DFT results

scalar-relativistic r2SCAN gives an isolated Cl⁰–Pd⁰ atom pair (pair energy minus the sum of the isolated-atom energies, lowest state found) (remark: not checked against measurements) an interaction energy at a separation of 0.25 Å of 8337.4 eV, an interaction energy at a separation of 0.3 Å of 5541.8 eV, an interaction energy at a separation of 0.35 Å of 3836.4 eV, an interaction energy at a separation of 0.4 Å of 2671.8 eV, an interaction energy at a separation of 0.45 Å of 1915.3 eV and an interaction energy at a separation of 0.5 Å of 1410.9 eV.

scalar-relativistic MP2 gives an isolated K⁰–Te⁰ atom pair (pair energy minus the sum of the isolated-atom energies, lowest state found) (remark: not checked against measurements) an interaction energy at a separation of 2 Å of 4.005 eV, an interaction energy at a separation of 2.2 Å of 1.048 eV, an interaction energy at a separation of 2.4 Å of -0.552 eV and an interaction energy at a separation of 2.6 Å of -1.363 eV.

scalar-relativistic LDA predicts that an isolated Na⁰–S⁰ atom pair (pair energy minus the sum of the isolated-atom energies, lowest state found) (remark: not checked against measurements) has an interaction energy at a separation of 1.5 Å of 5.069 eV, an interaction energy at a separation of 1.6 Å of 2.656 eV, an interaction energy at a separation of 1.8 Å of -0.334 eV, an interaction energy at a separation of 2 Å of -1.889 eV and an interaction energy at a separation of 2.2 Å of -2.701 eV.

scalar-relativistic LDA predicts that an isolated O⁰–F⁰ atom pair (pair energy minus the sum of the isolated-atom energies, lowest state found) (remark: not checked against measurements) has an interaction energy at a separation of 0.07 Å of 9405.0 eV, an interaction energy at a separation of 0.1 Å of 5597.1 eV, an interaction energy at a separation of 0.125 Å of 3920.9 eV, an interaction energy at a separation of 0.15 Å of 2874.2 eV, an interaction energy at a separation of 0.2 Å of 1709.9 eV and an interaction energy at a separation of 0.25 Å of 1121.1 eV.

scalar-relativistic LDA gives an isolated Al⁰–Pb⁰ atom pair (pair energy minus the sum of the isolated-atom energies, lowest state found) (remark: not checked against measurements; lacks spin-orbit coupling, which matters here) an interaction energy at a separation of 1 Å of 132.0 eV, an interaction energy at a separation of 1.1 Å of 84.59 eV, an interaction energy at a separation of 1.2 Å of 55.11 eV, an interaction energy at a separation of 1.3 Å of 36.29 eV, an interaction energy at a separation of 1.4 Å of 23.92 eV and an interaction energy at a separation of 1.5 Å of 15.58 eV.

scalar-relativistic MP2 gives an isolated pair of neutral Cr and Sr atoms (lowest electronic state found, relative to the separate atoms) (remark: not checked against measurements; far from CCSD(T), as second order isn't enough) an interaction energy at a separation of 1.4 Å of 19.52 eV.

scalar-relativistic PBE0 gives an isolated K⁰–Pd⁰ atom pair (pair energy minus the sum of the isolated-atom energies, lowest state found) (remark: not checked against measurements) an interaction energy at a separation of 0.25 Å of 9166.6 eV, an interaction energy at a separation of 0.3 Å of 6114.7 eV, an interaction energy at a separation of 0.35 Å of 4165.3 eV, an interaction energy at a separation of 0.4 Å of 2903.2 eV, an interaction energy at a separation of 0.45 Å of 2092.5 eV and an interaction energy at a separation of 0.5 Å of 1547.2 eV.

scalar-relativistic ωB97M-V gives an isolated Sb⁰–W⁰ atom pair (pair energy minus the sum of the isolated-atom energies, lowest state found) (remark: not checked against measurements) an interaction energy at a separation of 0.4 Å of 8261.0 eV, an interaction energy at a separation of 0.45 Å of 5703.6 eV, an interaction energy at a separation of 0.5 Å of 4065.4 eV, an interaction energy at a separation of 0.6 Å of 2218.3 eV, an interaction energy at a separation of 0.7 Å of 1269.7 eV and an interaction energy at a separation of 0.8 Å of 747.8 eV.

scalar-relativistic Hartree-Fock gives an isolated Ga⁰–Zr⁰ atom pair (pair energy minus the sum of the isolated-atom energies, lowest state found) (remark: not checked against measurements) an interaction energy at a separation of 1.3 Å of 43.33 eV, an interaction energy at a separation of 1.4 Å of 29.61 eV, an interaction energy at a separation of 1.5 Å of 20.29 eV, an interaction energy at a separation of 1.6 Å of 13.97 eV, an interaction energy at a separation of 1.8 Å of 6.573 eV and an interaction energy at a separation of 2 Å of 2.486 eV.

scalar-relativistic r2SCAN predicts that an isolated Br⁰–Te⁰ atom pair (pair energy minus the sum of the isolated-atom energies, lowest state found) (remark: not checked against measurements) has an interaction energy at a separation of 0.3 Å of 10716.0 eV, an interaction energy at a separation of 0.35 Å of 7305.7 eV, an interaction energy at a separation of 0.4 Å of 5111.6 eV, an interaction energy at a separation of 0.45 Å of 3605.4 eV, an interaction energy at a separation of 0.5 Å of 2628.2 eV and an interaction energy at a separation of 0.6 Å of 1505.7 eV.

scalar-relativistic PBE0 gives an isolated Fe⁰–Au⁰ atom pair (pair energy minus the sum of the isolated-atom energies, lowest state found) (remark: not checked against measurements) an interaction energy at a separation of 1.4 Å of 26.31 eV, an interaction energy at a separation of 1.5 Å of 16.47 eV, an interaction energy at a separation of 1.6 Å of 9.665 eV, an interaction energy at a separation of 1.8 Å of 2.350 eV, an interaction energy at a separation of 2 Å of -0.677 eV and an interaction energy at a separation of 2.2 Å of -1.789 eV.

scalar-relativistic Hartree-Fock predicts that an isolated Re⁰–Pt⁰ atom pair (pair energy minus the sum of the isolated-atom energies, lowest state found) (remark: not checked against measurements; lacks spin-orbit coupling, which matters here) has an interaction energy at a separation of 1.1 Å of 188.8 eV, an interaction energy at a separation of 1.2 Å of 117.6 eV, an interaction energy at a separation of 1.3 Å of 73.69 eV, an interaction energy at a separation of 1.4 Å of 46.78 eV, an interaction energy at a separation of 1.5 Å of 30.03 eV and an interaction energy at a separation of 1.6 Å of 19.60 eV.

scalar-relativistic r2SCAN predicts that an isolated Sr⁰–Re⁰ atom pair (pair energy minus the sum of the isolated-atom energies, lowest state found) (remark: not checked against measurements; lacks spin-orbit coupling, which matters here) has an interaction energy at a separation of 1.1 Å of 142.9 eV, an interaction energy at a separation of 1.2 Å of 90.80 eV, an interaction energy at a separation of 1.3 Å of 58.13 eV, an interaction energy at a separation of 1.4 Å of 36.85 eV, an interaction energy at a separation of 1.5 Å of 23.04 eV and an interaction energy at a separation of 1.6 Å of 14.24 eV.

scalar-relativistic Hartree-Fock gives an isolated Zn⁰–Sn⁰ atom pair (pair energy minus the sum of the isolated-atom energies, lowest state found) (remark: not checked against measurements) an interaction energy at a separation of 0.7 Å of 699.3 eV, an interaction energy at a separation of 0.8 Å of 432.6 eV, an interaction energy at a separation of 0.9 Å of 275.9 eV, an interaction energy at a separation of 1 Å of 172.5 eV, an interaction energy at a separation of 1.1 Å of 107.7 eV and an interaction energy at a separation of 1.2 Å of 68.58 eV.

scalar-relativistic CCSD(T) predicts that an isolated pair of neutral Mn and Fe atoms (lowest electronic state found, relative to the separate atoms) (remark: not checked against measurements) has an interaction energy at a separation of 1.2 Å of 18.43 eV, an interaction energy at a separation of 1.8 Å of 2.481 eV, an interaction energy at a separation of 2 Å of 1.083 eV and an interaction energy at a separation of 2.2 Å of 0.345 eV.

scalar-relativistic r2SCAN gives an isolated C⁰–Mn⁰ atom pair (pair energy minus the sum of the isolated-atom energies, lowest state found) (remark: not checked against measurements) an interaction energy at a separation of 1.4 Å of -2.896 eV.

scalar-relativistic MP2 predicts that an isolated Br⁰–Hf⁰ atom pair (pair energy minus the sum of the isolated-atom energies, lowest state found) (remark: not checked against measurements) has an interaction energy at a separation of 0.35 Å of 8642.6 eV, an interaction energy at a separation of 0.6 Å of 1565.6 eV, an interaction energy at a separation of 0.7 Å of 866.9 eV, an interaction energy at a separation of 0.8 Å of 513.5 eV, an interaction energy at a separation of 0.9 Å of 318.1 eV and an interaction energy at a separation of 1 Å of 201.6 eV.

scalar-relativistic PBE0 predicts that an isolated pair of neutral Mn and Os atoms (lowest electronic state found, relative to the separate atoms) (remark: not checked against measurements) has an interaction energy at a separation of 0.3 Å of 10433.1 eV, an interaction energy at a separation of 0.35 Å of 6925.0 eV, an interaction energy at a separation of 0.4 Å of 4692.9 eV, an interaction energy at a separation of 0.45 Å of 3273.3 eV, an interaction energy at a separation of 0.5 Å of 2348.5 eV and an interaction energy at a separation of 0.6 Å of 1272.0 eV.

scalar-relativistic r2SCAN gives an isolated P⁰–La⁰ atom pair (pair energy minus the sum of the isolated-atom energies, lowest state found) (remark: not checked against measurements; r2SCAN's free La atom has a configuration that isn't the lowest in CCSD(T)) an interaction energy at a separation of 1.6 Å of 10.67 eV, an interaction energy at a separation of 1.8 Å of 1.783 eV, an interaction energy at a separation of 2 Å of -2.293 eV and an interaction energy at a separation of 2.2 Å of -3.844 eV.

scalar-relativistic CCSD(T) predicts that an isolated Ne⁰–Ti⁰ atom pair (pair energy minus the sum of the isolated-atom energies, lowest state found) (remark: not checked against measurements) has an interaction energy at a separation of 1.5 Å of 5.558 eV, an interaction energy at a separation of 1.6 Å of 3.589 eV, an interaction energy at a separation of 1.8 Å of 1.627 eV, an interaction energy at a separation of 2 Å of 0.879 eV, an interaction energy at a separation of 2.2 Å of 0.561 eV and an interaction energy at a separation of 2.4 Å of 0.386 eV.

scalar-relativistic PBE0 gives an isolated pair of neutral Ar and Ga atoms (lowest electronic state found, relative to the separate atoms) (remark: not checked against measurements) an interaction energy at a separation of 1.1 Å of 61.71 eV, an interaction energy at a separation of 1.2 Å of 41.79 eV, an interaction energy at a separation of 1.3 Å of 28.31 eV, an interaction energy at a separation of 1.4 Å of 19.26 eV, an interaction energy at a separation of 1.5 Å of 13.21 eV and an interaction energy at a separation of 1.6 Å of 9.144 eV.

scalar-relativistic ωB97M-V gives an isolated Kr⁰–Ru⁰ atom pair (pair energy minus the sum of the isolated-atom energies, lowest state found) (remark: not checked against measurements) an interaction energy at a separation of 0.3 Å of 9728.6 eV, an interaction energy at a separation of 0.4 Å of 4607.8 eV, an interaction energy at a separation of 0.45 Å of 3298.4 eV, an interaction energy at a separation of 0.5 Å of 2349.4 eV, an interaction energy at a separation of 0.6 Å of 1285.8 eV and an interaction energy at a separation of 0.7 Å of 767.0 eV.

scalar-relativistic ωB97M-V gives an isolated O⁰–Ne⁰ atom pair (pair energy minus the sum of the isolated-atom energies, lowest state found) (remark: not checked against measurements) an interaction energy at a separation of 0.3 Å of 862.9 eV, an interaction energy at a separation of 0.35 Å of 600.6 eV, an interaction energy at a separation of 0.4 Å of 423.5 eV, an interaction energy at a separation of 0.45 Å of 302.6 eV, an interaction energy at a separation of 0.5 Å of 218.7 eV and an interaction energy at a separation of 0.6 Å of 118.1 eV.

scalar-relativistic PBE0 predicts that an isolated Rh⁰–Hg⁰ atom pair (pair energy minus the sum of the isolated-atom energies, lowest state found) (remark: not checked against measurements) has an interaction energy at a separation of 0.4 Å of 8067.5 eV, an interaction energy at a separation of 0.45 Å of 5615.9 eV, an interaction energy at a separation of 0.5 Å of 4022.5 eV, an interaction energy at a separation of 0.6 Å of 2216.1 eV, an interaction energy at a separation of 0.7 Å of 1278.8 eV and an interaction energy at a separation of 0.8 Å of 750.5 eV.

scalar-relativistic CCSD(T) predicts that an isolated Ir⁰–Tl⁰ atom pair (pair energy minus the sum of the isolated-atom energies, lowest state found) (remark: not checked against measurements; lacks spin-orbit coupling, which matters here; less sure, as one determinant describes the pair poorly) has an interaction energy at a separation of 1.8 Å of 9.431 eV and an interaction energy at a separation of 2.2 Å of -0.735 eV.

scalar-relativistic ωB97M-V gives an isolated P⁰–Mo⁰ atom pair (pair energy minus the sum of the isolated-atom energies, lowest state found) (remark: not checked against measurements) an interaction energy at a separation of 0.2 Å of 11394.3 eV, an interaction energy at a separation of 0.25 Å of 6975.6 eV, an interaction energy at a separation of 0.3 Å of 4567.0 eV, an interaction energy at a separation of 0.35 Å of 3170.6 eV, an interaction energy at a separation of 0.4 Å of 2278.8 eV and an interaction energy at a separation of 0.45 Å of 1631.8 eV.

scalar-relativistic CCSD(T) gives an isolated Se⁰–Sn⁰ atom pair (pair energy minus the sum of the isolated-atom energies, lowest state found) (remark: not checked against measurements) an interaction energy at a separation of 1.2 Å of 78.12 eV, an interaction energy at a separation of 1.3 Å of 50.42 eV, an interaction energy at a separation of 1.4 Å of 32.10 eV, an interaction energy at a separation of 1.5 Å of 19.67 eV, an interaction energy at a separation of 1.6 Å of 11.16 eV and an interaction energy at a separation of 1.8 Å of 1.399 eV.

scalar-relativistic r2SCAN predicts that an isolated pair of neutral Sr and Ba atoms (lowest electronic state found, relative to the separate atoms) (remark: not checked against measurements) has an interaction energy at a separation of 1.4 Å of 67.67 eV, an interaction energy at a separation of 1.5 Å of 48.38 eV, an interaction energy at a separation of 1.6 Å of 34.92 eV, an interaction energy at a separation of 1.8 Å of 18.44 eV, an interaction energy at a separation of 2 Å of 9.618 eV and an interaction energy at a separation of 2.2 Å of 4.977 eV.

scalar-relativistic Hartree-Fock predicts that an isolated S⁰–Re⁰ atom pair (pair energy minus the sum of the isolated-atom energies, lowest state found) (remark: not checked against measurements; lacks spin-orbit coupling, which matters here) has an interaction energy at a separation of 1.6 Å of 7.511 eV, an interaction energy at a separation of 1.8 Å of 1.154 eV and an interaction energy at a separation of 2 Å of -1.148 eV.

scalar-relativistic CCSD(T) predicts that an isolated S⁰–Pt⁰ atom pair (pair energy minus the sum of the isolated-atom energies, lowest state found) (remark: not checked against measurements) has an interaction energy at a separation of 0.45 Å of 2410.2 eV, an interaction energy at a separation of 0.5 Å of 1738.3 eV, an interaction energy at a separation of 0.6 Å of 964.3 eV, an interaction energy at a separation of 0.7 Å of 570.9 eV, an interaction energy at a separation of 0.8 Å of 347.5 eV and an interaction energy at a separation of 0.9 Å of 210.9 eV.

scalar-relativistic r2SCAN predicts that an isolated Sc⁰–La⁰ atom pair (pair energy minus the sum of the isolated-atom energies, lowest state found) (remark: not checked against measurements; r2SCAN's free La atom has a configuration that isn't the lowest in CCSD(T)) has an interaction energy at a separation of 1.6 Å of 13.61 eV, an interaction energy at a separation of 1.8 Å of 4.824 eV, an interaction energy at a separation of 2 Å of 0.628 eV, an interaction energy at a separation of 2.2 Å of -1.010 eV and an interaction energy at a separation of 2.4 Å of -1.602 eV.

scalar-relativistic Hartree-Fock predicts that an isolated He⁰–Fe⁰ atom pair (pair energy minus the sum of the isolated-atom energies, lowest state found) (remark: not checked against measurements) has an interaction energy at a separation of 0.25 Å of 757.2 eV, an interaction energy at a separation of 0.3 Å of 494.5 eV, an interaction energy at a separation of 0.35 Å of 333.8 eV, an interaction energy at a separation of 0.4 Å of 232.7 eV, an interaction energy at a separation of 0.45 Å of 167.2 eV and an interaction energy at a separation of 0.5 Å of 123.7 eV.